Calculated properties

## sapphire (alumina), nearest-neighbor Hf_Al–N_O pair, charge +1, spin 1/2, about C1 symmetry, nucleus: N with 3 Al at 1.91 to 2.06 Å and 1 Hf at 2.16 Å, part of the defect and with the most spin
HSE results
p-projected spin magnetization within the atom's PAW sphere: 0.523 electrons

## hafnon (hafnium silicate), Ni_Hf center, charge -1, spin 3/2, about Cs symmetry, nucleus: O with 1 Si at 1.62 Å and 1 Hf at 2.09 Å, 2.35 Å from the atom with the most spin
HSE results
p-projected spin magnetization within the atom's PAW sphere: 0.090 electrons

## alpha-quartz germanium dioxide, nearest-neighbor Hf_Ge–v_O pair, charge +1, spin 1/2, about C1 symmetry, nucleus: O with 2 Ge at 1.74 Å, 4.43 Å from the atom with the most spin
HSE results
remark: this charge is never the stable one
p-projected spin magnetization within the atom's PAW sphere: 0.005 electrons

## disilicon dinitride oxide (Si2N2O) in Cmc2_1, nearest-neighbor Al_Si–Al_Si pair, charge +1, spin 3/2, about C1 symmetry, nucleus: N with 1 Si at 1.74 Å and 2 Al at 1.86 to 1.88 Å, with the most spin
HSE results
p-projected spin magnetization within the atom's PAW sphere: 0.543 electrons

## wurtzite AlN in P63mc, Hg on Al's site, charge 0, spin 1/2, about C3v symmetry, nucleus: N with 4 Al at 1.91 to 1.92 Å, 5.25 Å from the atom with the most spin
HSE results
p-projected spin magnetization within the atom's PAW sphere: 0.019 electrons

## monoclinic zirconia in P2_1/c, nearest-neighbor Ta_Zr–Y_Zr pair, charge +1, spin 1/2, about C1 symmetry, nucleus: O with 1 Ta at 1.91 Å, 1 Zr at 2.22 Å and 1 Y at 2.23 Å, 2.86 Å from the atom with the most spin
HSE results
p-projected spin magnetization within the atom's PAW sphere: 0.023 electrons

## ordered Hf0.5Zr0.5O2 in Pc, nearest-neighbor Ta_Hf–Y_Hf pair, polar orthorhombic phase, Hf and Zr in alternate (001) planes, charge +1, spin 1/2, about C1 symmetry, nucleus: O with 1 Hf at 2.03 Å, 1 Zr at 2.14 Å, 1 O at 2.33 Å and 1 Y at 2.42 Å, 2.33 Å from the atom with the most spin
HSE results
remark: a lower, rearranged state exists
p-projected spin magnetization within the atom's PAW sphere: 0.325 electrons

## β-gallium oxide, nearest-neighbor Fe_Ga–S_O pair, charge +2, spin 5/2, on the O site with 3 Ga at a mean 1.91 Å and the Ga site with 6 O at a mean 2.00 Å, about C1 symmetry, nucleus: O with 3 Ga at 1.88 to 2.13 Å and 1 Fe at 2.02 Å, 2.02 Å from the atom with the most spin
HSE results
p-projected spin magnetization within the atom's PAW sphere: 0.078 electrons

## cassiterite (tin dioxide), Ag_Sn center, charge 0, spin 1/2, about C2h symmetry, nucleus: O with 1 Ag at 2.02 Å and 2 Sn at 2.08 Å, 2.02 Å from the atom with the most spin, mean of 2 alike
HSE results
p-projected spin magnetization within the atom's PAW sphere: 0.028 electrons

## zinc-blende InP in F-43m, O on P's site next to S on P's site, charge +1, spin 1/2, about Cs symmetry, nucleus: O with 4 In at 2.30 to 2.31 Å, part of the defect, 2.31 Å from the atom with the most spin
HSE results
remark: this charge is never the stable one
p-projected spin magnetization within the atom's PAW sphere: -0.019 electrons